Crystal, Space group, Functional, Remark, E_f [eV per atom]
SrNaN, I4mm, SCAN, -, 0.14
LaLiTe₂, "P3m1, trigonal", TM, doubtful: the cell isn't fully relaxed, -1.37
CuNa₂SbS₄, "I4̄2m, tetragonal", r2SCAN, -, -0.67
MgCd3Te3Se, R3m, PBEsol, -, -0.54